amorphous SiO2 with 4.1 OH per nm², reaction O-H* + HfCp2Me2 → O-Hf(C5H5)2Me* + CH4 (HfCp2Me2 = bis(cyclopentadienyl)dimethylhafnium) at a full inhibitor layer of acetic acid (bound by AcOH + OH* → C2H3O2* + H2O; 3.4 per nm²), 1.45 nm² cell by r2SCAN+rVV10 (remark: one patch of a glass that a learned potential made; the slab has a lower form) -> Bader charge of the reacting O atom at the transition state -1.53 e, Bader charge of the reacting H atom at the transition state 0.50 e, Bader charge of the reacting Hf atom at the transition state 2.24 e, Bader charge of the reacting C atom at the transition state -0.53 e
unfunctionalized a-HfO₂, reaction HfCl4 → HfCl3* + Cl* (dissociative adsorption), simulation cell of area 1.19 nm² by r2SCAN+rVV10 (remark: one patch of a glass that a learned potential made; charges from the smooth valence density) -> Bader charge of the reacting O atom at the transition state -1.32 e, Bader charge of the reacting Cl atom at the transition state -0.67 e